Computed values

* Lu5Si3 in P63/mcm, neutral Lu vacancy (8-fold site), 32-atom cell, Lu-rich: HSE06 hybrid DFT (remark: doubtful: it includes the strain energy of another functional's geometry) defect formation enthalpy ΔH<sub>f</sub> 2.2 eV
* TaCoSi in Pnma, germanium-on-silicon substitution (Ge<sub>Si</sub>), on 1 of 8 sublattice sites: GGA-PBEsol substitutional energy 0.9 eV
* TaV<sub>2</sub>W<sub>3</sub> in P4/mmm, (101) surface plane, 11.8-Å-thick slab: r²SCAN+SOC workfunction 4.0 eV
* Ga4SnSb2Te in Fmm2: MACE-MPA-0+D3(BJ) (machine-learned potential) formation enthalpy -0.1 eV/atom
* AgGa2AsSe2 in I-4m2, Sn substituting for Ga, 1 in 10: r²SCAN+D3(BJ) substitutional energy 1.3 eV
* NbVRu<sub>2</sub> in P4/mmm, (110) surface plane, 4.1-Å-thick slab: MS-B86bl DOS near E<sub>F</sub> (about ±0.2 eV) 1.400 states/eV per atom
* SrTl2O2 in R-3m, Pb substituting for Tl, 1 in 14: r²SCAN+rVV10 computed largest gap near E<sub>F</sub> 2.000 eV, computed electronic gap between occupied and empty levels 0.000 eV
* La<sub>3</sub>Cu<sub>4</sub>Al<sub>4</sub> in I-42m, silver-on-copper substitution (Ag<sub>Cu</sub>), on 1 of 12 sublattice sites: HSE12 DOS near E<sub>F</sub> (about ±0.4 eV) 0.387 states/eV per atom
* YSc<sub>2</sub>Hf<sub>3</sub>N<sub>6</sub> in C2/m: GGA-PBEsol DOS near E<sub>F</sub> (about ±0.4 eV) 0.210 states/eV per atom
* Zr<sub>2</sub>Ta<sub>2</sub>MoC<sub>5</sub> in Cm: HISS+SOC DOS near E<sub>F</sub> (about ±0.4 eV) 0.225 states/eV per atom
* CaRh<sub>2</sub>GaGe in I4mm, (100) surface plane, 10.4-Å-thick slab: r2SCAN meta-GGA E<sub>surf</sub> 1.6 J/m²
* CsRbNa<sub>2</sub>Se<sub>2</sub> in P4mm: MACE-MPA-0 (machine-learned potential) volume 33 Å3/atom
* K2Li3AgV2O8 in P-4: LAK computed E<sub>g</sub> 3.2 eV
* Nb<sub>3</sub>WSi<sub>2</sub>C<sub>6</sub> in P3m1, molybdenum-on-niobium substitution (Mo<sub>Nb</sub>) (site 1 of 3), on 1 of 9 sublattice sites: GGA-PBEsol (remark: doubtful: the average over energy may be far from the value at the Fermi level itself, and can even change the other way) DOS near E<sub>F</sub> (about ±0.4 eV) 0.470 states/eV per atom
* In<sub>2</sub>Ga<sub>3</sub>PSb<sub>4</sub> in Cm, tin-on-antimony substitution (Sn<sub>Sb</sub>) (next to 1 Ga and 3 In), on 1 of 12 sublattice sites: r2SCAN meta-GGA length of lattice vector a 7.499 Å, b-axis length 4.368 Å, unit cell dimension c 18.18 Å, average nearest-neighbor distance at the 4-coordinate dopant site 2.702 Å, relative variation of the volume per atom -0.219 %
* AuCoF<sub>6</sub> in P-1, two-dimensional structure, 1L nanosheet: PBEsol+SOC electron affinity χ 7.4 eV
* Al<sub>2</sub>Te<sub>5</sub> in C2/m, two-dimensional structure, 1L nanosheet: HSE06+D3 computed direct gap E<sub>g</sub>,dir 2.136 eV
* Ag<sub>2</sub>Au<sub>2</sub>GeSb<sub>3</sub> in P4/mmm: GGA-PBEsol volume 22 Å3/atom
* Mg<sub>2</sub>Sc<sub>3</sub>Pd<sub>4</sub>, (0001)-oriented film, roughly 9 angstroms thick, using the ordered phase's crystallographic axes, outermost scandium atoms replaced by yttrium: r2SCAN meta-GGA workfunction 2.6 eV
* TiNi2 in P63/mmc, (10-10) surface, 8.1 Å film: HSE06 hybrid DFT computed E<sub>g</sub> 0.0 eV
* RhCuSe<sub>4</sub> in P2/m, (100) surface plane, 14.4-Å-thick slab: HSE06 hybrid DFT DOS near E<sub>F</sub> (about ±0.2 eV) 0.431 states/eV per atom
* Sc3Hf2NbN6 in C2/m, (010) surface, 9.4 Å film: HSE06 hybrid DFT workfunction 2.8 eV
* Co3Si in Cmcm, (100) surface, 9.3 Å film: r2SCAN meta-GGA workfunction 4.6 eV
* Ca<sub>3</sub>LaPt<sub>8</sub> in P3m1, neutral missing calcium atom (v<sub>Ca</sub>) (next to 4 Ca and 12 Pt), vs. pure elements, 36 atoms/cell: GGA-PBEsol defect formation enthalpy ΔH<sub>f</sub> 2.6 eV